Relaxed structures from a DFT study of AlI3 adsorbed on Al-terminated Al3Ta(110) precovered with 8.6 CH3O per nm²

They can include metastable forms and reference structures, such as a clean host or a free molecule. Learned potentials proposed many of the starting structures, and made any amorphous part.

A slab (Al67C12H36I3O12Ta18), relaxed in rev-vdW-DF2 with the first 48 atoms held:
148
Lattice="10.8783 0 0 -2.7196 12.8247 0 0 0 27.5" pbc="T T F"
Al 1.36 2.138 6
Al 4.079 2.138 6
Al 6.799 2.138 6
Al 9.518 2.138 6
Al -1.36 6.412 6
Al 1.36 6.412 6
Al 4.079 6.412 6
Al 6.799 6.412 6
Al -1.36 10.687 6
Al 1.36 10.687 6
Al 4.079 10.687 6
Al 6.799 10.687 6
Al 0 0 7.36
Ta 2.72 0 7.36
Al 5.439 0 7.36
Ta 8.159 0 7.36
Ta 0 4.275 7.36
Al 2.72 4.275 7.36
Ta 5.439 4.275 7.36
Al 8.159 4.275 7.36
Al 0 8.55 7.36
Ta 2.72 8.55 7.36
Al 5.439 8.55 7.36
Ta 8.159 8.55 7.36
Al 1.36 2.138 8.72
Al 4.079 2.138 8.72
Al 6.799 2.138 8.72
Al 9.518 2.138 8.72
Al -1.36 6.412 8.72
Al 1.36 6.412 8.72
Al 4.079 6.412 8.72
Al 6.799 6.412 8.72
Al -1.36 10.687 8.72
Al 1.36 10.687 8.72
Al 4.079 10.687 8.72
Al 6.799 10.687 8.72
Ta 0 0 10.079
Al 2.72 0 10.079
Ta 5.439 0 10.079
Al 8.159 0 10.079
Al 0 4.275 10.079
Ta 2.72 4.275 10.079
Al 5.439 4.275 10.079
Ta 8.159 4.275 10.079
Ta 0 8.55 10.079
Al 2.72 8.55 10.079
Ta 5.439 8.55 10.079
Al 8.159 8.55 10.079
Al 1.359 6.419 11.443
Al 4.08 6.42 11.449
Al 1.358 2.138 11.465
Al 4.082 2.14 11.466
Al 6.795 2.142 11.469
Al 9.522 2.139 11.467
Al -1.359 6.42 11.451
Al 6.798 6.421 11.456
Al -1.36 10.691 11.453
Al 1.361 10.691 11.454
Al 4.078 10.693 11.453
Al 6.8 10.693 11.453
Ta 2.719 0.005 12.711
Ta 8.158 0.015 12.712
Ta 0.001 4.291 12.703
Ta 5.438 4.298 12.711
Ta 2.716 8.535 12.684
Ta 8.162 8.54 12.684
Al 0 0.01 12.923
Al 5.438 0.017 12.921
Al 2.72 4.306 12.898
Al 8.158 4.312 12.899
Al -0.001 8.586 12.91
Al 5.44 8.598 12.902
Al 1.342 2.216 14.229
Al 4.102 2.222 14.232
Al 6.793 2.232 14.245
Al 9.527 2.231 14.242
Al -1.358 6.438 14.22
Al 1.359 6.445 14.197
Al 4.079 6.478 14.209
Al 6.802 6.477 14.233
Al -1.345 10.716 14.215
Al 1.335 10.728 14.211
Al 4.1 10.736 14.206
Al 6.782 10.73 14.209
O -0.002 1.914 15.509
O 5.445 1.919 15.516
O 2.72 2.273 15.5
O 8.161 2.344 15.531
O 2.721 6.227 15.499
O 8.161 6.261 15.502
O 0.011 6.549 15.5
O 5.43 6.684 15.497
O -0.001 10.433 15.543
O 5.438 10.449 15.525
O 2.722 10.7 15.496
O 8.153 10.689 15.514
H 0.862 0.176 16.246
H 4.593 0.173 16.247
H 6.364 0.212 16.263
H 9.968 0.202 16.258
H 1.9 8.936 16.268
H 8.969 8.908 16.256
H 3.665 9.037 16.338
H 7.207 9.017 16.332
C -0.013 0.811 16.428
C 5.462 0.814 16.432
H 1.79 4.617 16.42
H 3.599 4.556 16.365
C 2.74 9.614 16.45
H 7.302 4.645 16.485
C 2.718 5.206 16.474
C 8.134 9.589 16.451
H 9.093 4.74 16.568
C 8.161 5.324 16.587
H -0.036 8.336 16.568
C 0.034 7.255 16.747
C 2.722 2.172 16.926
C 5.399 6.909 16.907
C 0 10.938 16.884
C 5.439 10.89 16.888
C 8.167 2.248 16.956
H -0.907 11.526 17.076
H 4.55 11.501 17.096
H 6.337 11.486 17.1
H 0.88 11.571 17.059
H 2.721 1.116 17.238
H 4.472 7.427 17.189
H 6.258 7.523 17.216
H 8.175 1.193 17.272
H 1.828 2.661 17.339
H 3.619 2.657 17.337
H 0.974 7.042 17.275
H 7.269 2.731 17.369
H 9.061 2.745 17.362
H 5.445 5.949 17.447
H -0.803 6.927 17.378
H 0 1.188 17.462
H 5.444 1.189 17.468
H 2.771 5.678 17.497
H 8.086 5.864 17.545
H 2.679 10.025 17.469
H 8.2 9.986 17.476
H 5.428 10.02 17.565
H 0.031 10.101 17.602
I 0.3 4.237 19.748
Al 2.548 5.381 19.706
I 4.636 4.023 20.105
I 2.638 7.862 20.137

A slab (Al67C12H36I3O12Ta18), relaxed in rev-vdW-DF2 with the first 48 atoms held:
148
Lattice="10.8783 0 0 -2.7196 12.8247 0 0 0 27.5" pbc="T T F"
Al 1.36 2.138 6
Al 4.079 2.138 6
Al 6.799 2.138 6
Al 9.518 2.138 6
Al -1.36 6.412 6
Al 1.36 6.412 6
Al 4.079 6.412 6
Al 6.799 6.412 6
Al -1.36 10.687 6
Al 1.36 10.687 6
Al 4.079 10.687 6
Al 6.799 10.687 6
Al 0 0 7.36
Ta 2.72 0 7.36
Al 5.439 0 7.36
Ta 8.159 0 7.36
Ta 0 4.275 7.36
Al 2.72 4.275 7.36
Ta 5.439 4.275 7.36
Al 8.159 4.275 7.36
Al 0 8.55 7.36
Ta 2.72 8.55 7.36
Al 5.439 8.55 7.36
Ta 8.159 8.55 7.36
Al 1.36 2.138 8.72
Al 4.079 2.138 8.72
Al 6.799 2.138 8.72
Al 9.518 2.138 8.72
Al -1.36 6.412 8.72
Al 1.36 6.412 8.72
Al 4.079 6.412 8.72
Al 6.799 6.412 8.72
Al -1.36 10.687 8.72
Al 1.36 10.687 8.72
Al 4.079 10.687 8.72
Al 6.799 10.687 8.72
Ta 0 0 10.079
Al 2.72 0 10.079
Ta 5.439 0 10.079
Al 8.159 0 10.079
Al 0 4.275 10.079
Ta 2.72 4.275 10.079
Al 5.439 4.275 10.079
Ta 8.159 4.275 10.079
Ta 0 8.55 10.079
Al 2.72 8.55 10.079
Ta 5.439 8.55 10.079
Al 8.159 8.55 10.079
Al 1.36 6.414 11.443
Al 4.08 6.415 11.444
Al 1.356 2.133 11.468
Al 4.083 2.133 11.468
Al 6.794 2.134 11.472
Al 9.524 2.133 11.47
Al -1.359 6.416 11.454
Al 6.798 6.416 11.453
Al -1.36 10.694 11.45
Al 1.36 10.695 11.45
Al 4.079 10.695 11.451
Al 6.799 10.695 11.453
Ta 2.72 0.007 12.711
Ta 8.158 0.013 12.714
Ta 0.001 4.286 12.704
Ta 5.438 4.286 12.704
Ta 2.719 8.542 12.677
Ta 8.159 8.546 12.679
Al 5.439 0.004 12.942
Al 2.72 4.281 12.901
Al 8.158 4.285 12.903
Al -0.001 8.578 12.897
Al 5.44 8.581 12.898
Al -2.719 12.819 12.944
Al 1.347 2.206 14.242
Al 4.093 2.208 14.249
Al -1.352 6.429 14.208
Al 1.348 6.436 14.18
Al 4.089 6.44 14.178
Al 6.789 6.429 14.208
Al -1.363 10.666 14.211
Al 1.36 10.676 14.204
Al 4.081 10.68 14.206
Al 6.804 10.67 14.213
Al 6.794 2.216 14.259
Al 9.524 2.218 14.255
O 0 1.954 15.521
O 5.44 1.962 15.53
O 2.717 2.235 15.535
O 2.719 6.261 15.462
O 8.157 6.283 15.473
O 0.01 6.594 15.486
O 5.426 6.594 15.484
O 0.003 10.486 15.537
O 5.44 10.489 15.539
O 2.721 10.717 15.539
O 8.162 2.29 15.559
O 8.161 10.701 15.557
H 2.687 8.656 15.944
H 8.143 8.641 15.976
H 0.01 12.473 16.134
H 5.427 12.472 16.149
H 0.865 0.268 16.379
H 4.591 0.276 16.406
H 9.982 0.292 16.39
H 3.63 4.682 16.446
H -0.015 8.468 16.415
H 5.515 8.464 16.419
H 6.351 0.337 16.454
C -0.006 0.912 16.513
C 5.446 0.941 16.544
H 1.813 4.687 16.458
C 2.723 5.302 16.494
C 2.72 9.62 16.479
C 8.163 9.609 16.503
H 7.259 4.795 16.604
H 9.061 4.806 16.613
C 8.156 5.429 16.621
C 0.004 11.466 16.584
C 5.435 11.461 16.593
C 0.035 7.403 16.676
C 5.4 7.402 16.674
C 2.707 2.298 16.965
C 8.172 2.355 16.988
H -1.811 9.656 17.123
H 1.845 9.693 17.138
H 3.628 9.654 17.093
H 0.967 7.209 17.226
H 4.44 7.259 17.188
H 7.283 9.679 17.155
H 0.896 11.348 17.215
H 4.542 11.337 17.221
H 6.331 11.349 17.218
H -0.892 11.355 17.21
H 1.805 2.816 17.315
H 3.596 2.828 17.329
H 7.276 2.879 17.35
H 9.07 2.885 17.336
H -0.814 7.132 17.318
H 6.209 7.085 17.348
H 2.71 1.285 17.397
H 8.179 1.342 17.419
H 0.006 1.36 17.518
H 5.404 1.41 17.539
H 2.731 5.84 17.486
H 8.148 6.04 17.539
Al 2.744 5.58 19.693
I 4.927 4.342 19.841
I 0.562 4.344 19.869
I 2.746 8.047 20.136

A slab (Al67C12H36I3O12Ta18), relaxed in rev-vdW-DF2 with the first 48 atoms held:
148
Lattice="10.8783 0 0 -2.7196 12.8247 0 0 0 27.5" pbc="T T F"
Al 1.36 2.138 6
Al 4.079 2.138 6
Al 6.799 2.138 6
Al 9.518 2.138 6
Al -1.36 6.412 6
Al 1.36 6.412 6
Al 4.079 6.412 6
Al 6.799 6.412 6
Al -1.36 10.687 6
Al 1.36 10.687 6
Al 4.079 10.687 6
Al 6.799 10.687 6
Al 0 0 7.36
Ta 2.72 0 7.36
Al 5.439 0 7.36
Ta 8.159 0 7.36
Ta 0 4.275 7.36
Al 2.72 4.275 7.36
Ta 5.439 4.275 7.36
Al 8.159 4.275 7.36
Al 0 8.55 7.36
Ta 2.72 8.55 7.36
Al 5.439 8.55 7.36
Ta 8.159 8.55 7.36
Al 1.36 2.138 8.72
Al 4.079 2.138 8.72
Al 6.799 2.138 8.72
Al 9.518 2.138 8.72
Al -1.36 6.412 8.72
Al 1.36 6.412 8.72
Al 4.079 6.412 8.72
Al 6.799 6.412 8.72
Al -1.36 10.687 8.72
Al 1.36 10.687 8.72
Al 4.079 10.687 8.72
Al 6.799 10.687 8.72
Ta 0 0 10.079
Al 2.72 0 10.079
Ta 5.439 0 10.079
Al 8.159 0 10.079
Al 0 4.275 10.079
Ta 2.72 4.275 10.079
Al 5.439 4.275 10.079
Ta 8.159 4.275 10.079
Ta 0 8.55 10.079
Al 2.72 8.55 10.079
Ta 5.439 8.55 10.079
Al 8.159 8.55 10.079
Al 4.073 2.132 11.444
Al 9.519 2.124 11.399
Al -1.346 6.425 11.401
Al 6.792 6.394 11.421
Al -1.352 10.706 11.44
Al 1.364 10.737 11.427
Al 4.081 10.706 11.411
Al 6.793 10.684 11.445
Al 6.821 2.112 11.53
Al 1.371 6.438 11.502
Al 1.353 2.136 11.603
Al 4.109 6.414 11.62
Ta 5.496 4.159 12.727
Ta 8.126 8.578 12.737
Ta 5.455 12.766 12.73
Ta 2.747 0.002 12.751
Ta -0.032 4.316 12.835
Ta 2.742 8.629 12.766
Al 5.426 8.603 12.806
Al 5.45 0.081 12.855
Al 2.787 4.372 12.859
Al -0.001 8.681 12.86
Al 8.158 12.69 12.931
Al 8.152 4.274 12.984
Al 9.545 2.002 14.017
Al 6.696 6.51 14.045
Al 9.38 6.534 14
Al 1.534 10.639 14.094
Al -1.538 10.621 14.228
Al 4.108 10.753 14.162
Al 4.074 2.205 14.314
Al 1.508 6.576 14.259
Al 6.689 10.503 14.296
Al 1.25 2.635 14.522
O 7.952 1.322 14.732
O 0.057 11.541 14.79
Al 6.7 2.841 14.924
O 0.513 4.29 15.136
O -0.1 6.96 15.14
Al 3.846 7.809 15.185
O 5.316 6.635 15.276
O -0.095 1.674 15.4
O 2.735 11.167 15.453
O 2.694 2.569 15.628
H 3.851 0.17 15.725
O 5.341 1.851 15.729
H 4.387 4.864 15.821
H 2.061 0.306 15.897
C 7.991 0.513 15.947
H 9.523 3.675 15.887
O 2.513 6.654 15.853
C 0.198 12.457 15.905
H 6.123 12.654 15.893
H 4.346 12.756 15.986
C -0.508 4.326 16.131
H -1.26 8.396 16.06
H -0.926 5.336 16.236
C 5.149 5.551 16.219
C -0.312 7.877 16.222
O 7.494 3.511 16.332
H 6.103 5.031 16.337
H 0.509 8.612 16.252
H 8.08 1.167 16.819
C -0.179 1.402 16.82
O 4.382 8.675 16.802
Al 6.081 9.564 16.837
H 0.23 11.903 16.847
C 2.558 10.945 16.864
H 10.419 0.36 16.985
C 2.702 3.018 16.992
H 1.262 5.461 16.973
H 1.834 10.131 17.039
I -2.101 10.725 17.03
H -0.1 4.032 17.113
C 2.063 6.177 17.136
C 5.293 1.616 17.15
H 1.808 3.61 17.192
H 3.585 3.635 17.185
H 4.858 5.958 17.194
H -0.376 7.337 17.177
H 0.8 1.561 17.281
H 9.968 2.064 17.3
H 3.512 10.7 17.323
H 2.187 11.854 17.346
H 4.374 1.083 17.415
H 6.142 1.004 17.473
H 2.714 2.158 17.677
H 5.319 2.563 17.702
C 7.647 3.665 17.714
H 2.883 5.693 17.677
H 1.675 7 17.743
H 8.537 4.28 17.939
C 3.836 8.377 18.114
H 2.753 8.541 18.109
H 7.762 2.697 18.242
H 6.79 4.196 18.174
I 7.262 7.544 18.155
H 4.072 7.35 18.411
I 5.643 11.387 18.836
H 4.281 9.056 18.852

A slab (Al67C12H36I3O12Ta18), relaxed in rev-vdW-DF2 with the first 48 atoms held:
148
Lattice="10.8783 0 0 -2.7196 12.8247 0 0 0 27.5" pbc="T T F"
Al 1.36 2.138 6
Al 4.079 2.138 6
Al 6.799 2.138 6
Al 9.518 2.138 6
Al -1.36 6.412 6
Al 1.36 6.412 6
Al 4.079 6.412 6
Al 6.799 6.412 6
Al -1.36 10.687 6
Al 1.36 10.687 6
Al 4.079 10.687 6
Al 6.799 10.687 6
Al 0 0 7.36
Ta 2.72 0 7.36
Al 5.439 0 7.36
Ta 8.159 0 7.36
Ta 0 4.275 7.36
Al 2.72 4.275 7.36
Ta 5.439 4.275 7.36
Al 8.159 4.275 7.36
Al 0 8.55 7.36
Ta 2.72 8.55 7.36
Al 5.439 8.55 7.36
Ta 8.159 8.55 7.36
Al 1.36 2.138 8.72
Al 4.079 2.138 8.72
Al 6.799 2.138 8.72
Al 9.518 2.138 8.72
Al -1.36 6.412 8.72
Al 1.36 6.412 8.72
Al 4.079 6.412 8.72
Al 6.799 6.412 8.72
Al -1.36 10.687 8.72
Al 1.36 10.687 8.72
Al 4.079 10.687 8.72
Al 6.799 10.687 8.72
Ta 0 0 10.079
Al 2.72 0 10.079
Ta 5.439 0 10.079
Al 8.159 0 10.079
Al 0 4.275 10.079
Ta 2.72 4.275 10.079
Al 5.439 4.275 10.079
Ta 8.159 4.275 10.079
Ta 0 8.55 10.079
Al 2.72 8.55 10.079
Ta 5.439 8.55 10.079
Al 8.159 8.55 10.079
Al 6.798 6.415 11.449
Al 1.359 10.696 11.448
Al 4.08 10.696 11.449
Al 1.355 2.134 11.47
Al 4.084 2.133 11.469
Al 6.794 2.134 11.469
Al 9.523 2.133 11.47
Al -1.36 6.414 11.452
Al 1.36 6.415 11.451
Al 4.079 6.415 11.452
Al -1.361 10.695 11.45
Al 6.8 10.695 11.453
Ta 2.719 0.012 12.712
Ta 8.158 0.012 12.714
Ta 0 4.284 12.705
Ta 5.439 4.285 12.702
Ta 8.159 8.544 12.676
Ta 2.719 8.55 12.678
Al 0 0.002 12.941
Al 2.72 4.276 12.902
Al 8.158 4.28 12.902
Al -0.001 8.576 12.895
Al 5.44 8.584 12.897
Al 2.719 12.823 12.942
Al 6.794 2.209 14.25
Al -1.351 6.434 14.201
Al 1.351 6.428 14.197
Al 4.087 6.434 14.193
Al 6.794 6.433 14.196
Al -1.363 10.668 14.203
Al 1.363 10.672 14.2
Al 4.076 10.677 14.207
Al 6.794 10.681 14.212
Al 1.349 2.207 14.257
Al 4.082 2.209 14.252
Al 9.527 2.218 14.257
O -0.004 1.947 15.529
O 5.439 1.956 15.513
O 2.721 6.27 15.456
O 8.16 6.275 15.464
O 0.003 6.601 15.483
O 5.44 6.599 15.474
O 0.002 10.483 15.527
O 5.434 10.485 15.538
O 8.158 10.707 15.538
O 2.716 2.256 15.558
O 8.157 2.278 15.555
O 2.715 10.712 15.558
H 2.604 8.647 15.935
H 8.096 8.649 15.962
H -0.023 12.479 16.097
H 5.413 12.462 16.168
H 0.865 0.271 16.405
H 4.555 0.305 16.421
H 6.318 0.307 16.432
H 9.981 0.276 16.386
H 0.033 8.467 16.431
H 5.506 8.466 16.416
C -0.015 0.905 16.522
C 5.435 0.942 16.533
H 1.825 4.722 16.502
H 3.624 4.724 16.5
C 2.717 9.606 16.471
C 8.165 9.615 16.487
H 7.257 4.765 16.558
H 9.057 4.757 16.551
C 2.724 5.352 16.555
C 8.16 5.39 16.587
C 5.423 11.449 16.603
C 0.001 11.477 16.562
C 0.007 7.398 16.682
C 5.43 7.401 16.67
C 2.708 2.316 16.988
C 8.156 2.334 16.984
H 3.651 9.588 17.047
H -1.787 9.639 17.072
H 4.498 7.218 17.219
H 1.867 9.703 17.18
H 7.313 9.713 17.174
H 4.53 11.317 17.23
H 6.318 11.334 17.229
H -0.876 11.35 17.212
H 0.91 11.392 17.173
H 1.806 2.834 17.339
H 7.262 2.862 17.342
H 9.054 2.857 17.342
H 0.888 7.137 17.287
H 6.278 7.113 17.308
H -0.896 7.182 17.267
H 2.716 1.302 17.416
H 8.152 1.319 17.411
H 3.597 2.85 17.35
H -0.024 1.353 17.528
H 5.426 1.416 17.525
H 2.725 5.909 17.506
H 8.167 5.976 17.521
Al 1.704 9.707 19.768
I 2.641 12.032 19.999
I -0.757 9.355 20.139
I 3.26 7.774 20.169

A slab (Al67C12H36I3O12Ta18), relaxed in rev-vdW-DF2 with the first 48 atoms held:
148
Lattice="10.8783 0 0 -2.7196 12.8247 0 0 0 27.5" pbc="T T F"
Al 1.36 2.138 6
Al 4.079 2.138 6
Al 6.799 2.138 6
Al 9.518 2.138 6
Al -1.36 6.412 6
Al 1.36 6.412 6
Al 4.079 6.412 6
Al 6.799 6.412 6
Al -1.36 10.687 6
Al 1.36 10.687 6
Al 4.079 10.687 6
Al 6.799 10.687 6
Al 0 0 7.36
Ta 2.72 0 7.36
Al 5.439 0 7.36
Ta 8.159 0 7.36
Ta 0 4.275 7.36
Al 2.72 4.275 7.36
Ta 5.439 4.275 7.36
Al 8.159 4.275 7.36
Al 0 8.55 7.36
Ta 2.72 8.55 7.36
Al 5.439 8.55 7.36
Ta 8.159 8.55 7.36
Al 1.36 2.138 8.72
Al 4.079 2.138 8.72
Al 6.799 2.138 8.72
Al 9.518 2.138 8.72
Al -1.36 6.412 8.72
Al 1.36 6.412 8.72
Al 4.079 6.412 8.72
Al 6.799 6.412 8.72
Al -1.36 10.687 8.72
Al 1.36 10.687 8.72
Al 4.079 10.687 8.72
Al 6.799 10.687 8.72
Ta 0 0 10.079
Al 2.72 0 10.079
Ta 5.439 0 10.079
Al 8.159 0 10.079
Al 0 4.275 10.079
Ta 2.72 4.275 10.079
Al 5.439 4.275 10.079
Ta 8.159 4.275 10.079
Ta 0 8.55 10.079
Al 2.72 8.55 10.079
Ta 5.439 8.55 10.079
Al 8.159 8.55 10.079
Al 4.1 2.131 11.445
Al -1.35 6.416 11.423
Al 6.774 6.388 11.415
Al -1.353 10.711 11.431
Al 1.363 10.728 11.396
Al 4.079 10.694 11.428
Al 6.783 10.68 11.437
Al 1.371 2.146 11.465
Al 9.533 2.139 11.487
Al 1.378 6.426 11.451
Al 6.83 2.105 11.565
Al 4.092 6.381 11.613
Ta 2.737 0.039 12.745
Ta 2.728 8.589 12.736
Ta 8.13 8.601 12.715
Ta 5.494 4.13 12.782
Ta 0.031 4.313 12.767
Al 5.421 8.554 12.792
Al 0.001 8.658 12.826
Ta 5.46 12.745 12.765
Al 5.462 0.047 12.851
Al 8.168 12.692 12.89
Al 2.74 4.321 12.953
Al 8.151 4.373 13.058
Al 6.825 6.555 14.034
Al 9.454 6.649 14.039
Al 1.499 10.663 14.023
Al 9.648 1.895 14.168
Al 1.379 6.546 14.192
Al -1.561 10.588 14.182
Al 4.085 10.65 14.2
Al 1.467 2.089 14.279
Al 4.122 2.115 14.341
Al 6.665 10.491 14.264
O 9.383 3.669 14.562
O 8.031 1.234 14.832
O 0.002 11.469 14.817
Al 6.683 2.661 15.015
O 5.335 6.44 15.132
Al 3.843 7.595 15.065
O -0.122 6.923 15.332
O 0.048 1.673 15.498
O 2.66 11.032 15.47
O 2.74 2.573 15.615
O 5.328 1.608 15.729
O 2.507 6.469 15.694
H 3.76 0.092 15.791
H 1.97 0.226 15.898
C 9.666 4.272 15.853
H -0.15 4.532 15.872
H 4.618 4.651 15.906
H -0.063 8.938 15.874
C 0.109 12.379 15.934
C 8.158 0.384 16.015
H 9.048 5.177 15.969
H 4.651 12.454 15.982
H 6.412 12.706 15.996
C 5.317 5.454 16.188
H 1.829 4.631 16.254
H 6.322 5.046 16.301
C -0.218 7.947 16.33
H 2.158 9.249 16.434
O 7.332 3.199 16.544
H 9.387 3.588 16.65
C 2.149 5.559 16.739
C 2.311 10.308 16.671
H -1.211 7.916 16.797
O 4.324 8.348 16.758
Al 5.874 9.428 16.801
H 2.96 12.702 16.846
H 8.053 1 16.912
C -0.007 1.699 16.942
I 8.459 10.869 16.88
H 0.099 11.842 16.889
C 5.423 0.924 17.006
C 2.88 2.606 17.036
H 5.032 5.925 17.134
H 0.552 7.792 17.101
H 1.382 10.703 17.094
H 0.633 0.906 17.348
H 9.852 1.51 17.288
H 0.311 2.675 17.322
H 3.875 2.989 17.299
H 1.318 5.961 17.341
H 3.001 5.359 17.395
H 3.105 10.431 17.412
H 2.748 1.605 17.474
H 2.131 3.256 17.498
H 4.482 0.969 17.556
H 6.194 1.397 17.616
H 2.64 7.759 17.849
C 7.155 3.529 17.888
C 3.701 7.974 18.012
H 7.678 4.471 18.139
H 6.09 3.674 18.165
I 7.269 7.574 18.169
H 4.205 7.098 18.446
H 7.557 2.736 18.553
H 3.794 8.804 18.725
I 5.3 11.137 18.819
